Task: estimate the transition-state theory on ωB97M-V//r²SCAN+rVV10 result for the reaction O-H* + VOCl3 → O-VCl3(OH)* (addition across a double bond) on α-cristobalite SiO2(101) terminated by 4.9 non-geminal single silanol groups per nm² (in-plane supercell area 1.63 nm²) (remark: not checked against measurements; a lower path may exist).
Answer: log10 k (s⁻¹) for barrier crossing from the adsorbed state, 300 °C 1.9 and log10 k (s⁻¹) for barrier crossing from the adsorbed state, 400 °C 3.4